Calculated properties

According to r2SCAN, an Cr atom dissolved interstitially in amorphous InGaZnO₄ (charge q = +3, EF − E_VBM = Eg/2, mean of the per-cell minimum-energy sites) (remark: not checked against measurements; a learned potential made the glass) has a solution energy with bulk chromium as the reference state of -4.22 eV and an incorporation energy relative to an isolated Cr atom of -7.71 eV.
At the r2SCAN ΔSCF on r2SCAN+rVV10 geometries level, a Ga atom (bonded to 3 C, and to O of the surface) of intact adsorbed GaEt3 on hydroxylated (1̄11) surface of monoclinic ZrO₂ with 4.5 bridging OH groups per nm² (coverage = 0.75/nm2) (remark: not checked against measurements; a bond of the surface opens) shows a ΔEB Ga 2p3/2 relative to GaEt3 in the gas phase, Ga with 3 C neighbours of -2.15 eV, an initial-state part of the Ga 2p3/2 shift (relative to Ga bonded to 3 C in gaseous GaEt3) of -1.01 eV and a final-state (screening) part of the Ga 2p3/2 shift (relative to Ga bonded to 3 C in gaseous GaEt3) of -1.14 eV.
According to HSE06, zinc substituting for indium complexed with zirconium substituting for indium (ZnIn–ZrIn) in cubic In₂O₃ (charge +1, spin 1/2, on the In site with 6 O at a mean 2.19 Å and the In site with 6 O at a mean 2.19 Å, about C1 symmetry, nucleus: O with 1 Zn at 2.05 Å and 3 In at 2.19 to 2.24 Å, 2.86 Å from the atom with the most spin) has a principal component of A(¹⁷O) with the smallest absolute value of 3.18 MHz, a principal component of A(¹⁷O) with the second-largest magnitude of 3.47 MHz, an oxygen-17 hyperfine interaction tensor eigenvalue farthest from zero of -19.0 MHz and a core-polarization contribution to the ¹⁷O isotropic hyperfine coupling constant of 6.21 MHz.
According to r2SCAN+rVV10, the reaction O(g) → O(surface) on initially bare Ir(111), after adsorbing 3.9 O per nm² (0.76 nm² cell) (remark: this method missed its lab check) has a coverage-averaged reaction energy, 0 → this coverage of -4.76 eV.
According to r2SCAN+rVV10, the etch step (*N)2(*NH)SiF + HF(g) + H2O(g) → (*N)(*NH)SiF2 + *NH + H2O(g) (HF breaking the Si-N back bond (to *N), with H2O as the proton's relay) on F/NH-terminated β-Si₃N₄(0001) (6.0 F/nm², 6.0 NH/nm²) (1.50 nm² surface cell) has a shift in the out-of-plane dipole per cell relative to the pre-step surface (positive toward vacuum, after reaction and loss of any volatile product) of 0.02 e Å.
At the r2SCAN ΔSCF on HSE06 geometries level, a Zr atom (bonded to 6 O at 1.94 to 2.49 Å; 2.6 Å from the defect's centre; 0.5 Å into the amorphous ZrO2 from the interface) at an O vacancy (charge +2; 2.0 Å into the amorphous Al2O3 from the interface) in a stack of amorphous ZrO₂ film on amorphous Al₂O₃ (remark: atoms' shifts narrowly missed their lab check; one small model of the interface; includes a wider rearrangement of the stack) shows a Zr 3d CLS vs. mean BE inside defect-free a-ZrO₂ of 0.40 eV.
At the PBEsol level, Cl substituting for Cu at the metastable form of the coincidence interface of Al-terminated θ-CuAl₂(001) with N-terminated WC-type TaN(0001) (one solute per 1.08 nm² of interface, lattice-matched at 3:15 surface cells with a 15° twist, mismatch strain of 0.1% and -3.7% taken up by TaN) (remark: not checked against measurements; an idealized interface, with no sites tried inside the TaN; the clean interface may be only metastable; a lower structure may exist; the solute relaxes over 1 Å off that site) shows a segregation energy from its most stable form, off the lattice sites beside an empty Cu site, in bulk CuAl2 (negative if bound) (most stable site) of -2.72 eV.
According to TASK on r2SCAN geometries, Bi-doped β-Ga₂O₃ (C2/m, 4.17% of Ga sites substituted, 1.6×10²¹ cm⁻³) (dopants: neutral and periodic, site neighbors: 6 O, lattice: undoped r2SCAN, site symmetry: m, SOC: off) (remark: not checked against measurements; the conduction band edge is ill-defined) has an energy shift on doping of the lowest component of the split conduction band minimum of -2.800 eV, a lowest-sublevel spectral weight of the split conduction band minimum (CBM) of 19 %, a shift of the second-lowest split CBM level upon doping of 0.328 eV and an unfolding weight of the second CBM sublevel in order of increasing energy of 79 %.
According to HSE06 on r2SCAN geometries, a Ga atom (bonded to 4 O; to 5 O without the defect; 3.20 Å from the defect) at interstitial H (charge -1; as H on metal; nearest metals Zn at 1.6 Å, Zn at 1.8 Å, Ga at 3.1 Å, Ga at 3.2 Å and Zn at 3.3 Å) in amorphous gallium zinc oxide with an atomic Ga:Zn ratio of 1:1 (remark: such values missed their lab check; a learned potential made the glass; usually not the lowest form at this charge) has a gallium-71 quadrupolar coupling C_Q of 35.9 MHz.
According to PBEsol on HSE06 geometries, a gallium-on-arsenic antisite complexed with oxygen substituting for arsenic (GaAs–OAs) in AsGa (charge 0, spin 1/2, about C1 symmetry, nucleus: As with 4 Ga at 2.45 to 2.50 Å, 4.04 Å from the atom with the most spin) (remark: the isotropic part lacks core polarization; in a test radical the isotropic part was over 25% off the all-electron value) has an A_iso(⁷⁵As) of 55.2 MHz and a ⁷⁵As anisotropic hyperfine constant b (A∥ = a + 2b) of 21.4 MHz.
At the r2SCAN on HSE06 geometries level, sulfur substituting for oxygen complexed with the oxygen vacancy (SO–VO) in m-HfO₂ (charge -1, spin 1/2, on the O site with 3 Hf at a mean 2.08 Å and the O site with 3 Hf at a mean 2.08 Å, about C1 symmetry, nucleus: Hf with 7 O at 2.05 to 2.24 Å, 3.49 Å from the atom with the most spin) (remark: hardly checked against measurements for such a metal; this charge is never the stable one; the orbital term is left out, and may be large; the isotropic part lacks core polarization) shows an isotropic hyperfine coupling constant of ¹⁷⁷Hf of 10.9 MHz and a ¹⁷⁷Hf dipolar HFC A_dip (A∥ = A_iso + 2A_dip) of -0.34 MHz.
According to HSE06 ΔSCF on r2SCAN geometries, a Ga atom (neighbours O at 1.82, 1.83, 1.85 and 1.85 Å; nearest metal Zn at 2.99 Å) in amorphous oxide with a metal composition of In:Ga:Zn = 1:1:2 (pristine, quenched model 8) (remark: not checked against measurements; a learned potential made the glass) has an EB(Ga 2p) − ⟨EB(Ga 2p, defect-free film)⟩ of -0.28 eV.
At the r2SCAN level, a hydroxyl's O at interstitial H (charge -1; with two electrons trapped on metals) in amorphous oxide with a metal composition of In:Ga:Zn = 3:1:1 (remark: such values missed their lab check; a learned potential made the glass; most sites may ionize in a larger cell; some sites aren't minima in HSE06; most sites include a lasting rearrangement of the glass; most sites are probably less stable than at charge +1) shows a mean magnitude of the ¹⁷O quadrupolar coupling constant C_Q over 33 sites of 5.47 MHz, a lowest absolute value of C_Q(¹⁷O) across 33 sites of 2.80 MHz, a maximum magnitude of the ¹⁷O quadrupolar coupling constant C_Q over 33 sites of 7.44 MHz, a ¹⁷O C_Q magnitude std. dev. (1σ, 33 sites) of 1.23 MHz, a mean abs(C_Q) of ¹⁷O over 9 sites coordinated by 2 In of 5.86 MHz and a mean magnitude of the ¹⁷O quadrupolar coupling constant C_Q over the 10 sites coordinated by 2 In and 1 Zn of 5.31 MHz.
At the ωB97M-V//ωB97X-D3(BJ) level, the reaction of MoI₄ with HCOOH to form Mo(HCOO)I₃ and HI in the gas phase shows an Eckart tunnelling correction κ for the highest-energy TS at 100 °C of 1, an Eckart tunnelling correction κ for the highest-energy TS at 200 °C of 1, an Eckart tunnelling correction κ for the highest-energy TS at 300 °C of 1 and an Eckart tunnelling correction κ for the highest-energy TS at 400 °C of 1.
According to DD-RSH-CAM, iridium substituting for magnesium (IrMg) in normal spinel Al₂MgO₄ (remark: spin-orbit coupling matters here, and is left out; less sure for a partly filled d or f shell; the host's gap may be too wide) has an E(0/2−) - E_VBM of 7.27 eV, an E_CBM - E(0/2−) of 1.96 eV, an E(2−/3−) - E_VBM of 8.02 eV and an E_CBM - E(2−/3−) of 1.21 eV.
According to LDA, monolayer GeSe in the SnS structure (at +1% biaxial strain, in a form that is relaxed from a start with the two planes slid opposite ways, and the metals close together between the chalcogens, on the polar form's lattice) (remark: not checked against measurements; the gap closes, so it's sensitive to the k-mesh) has a total energy minus that of the polar form of 149.19 meV per 4-atom cell.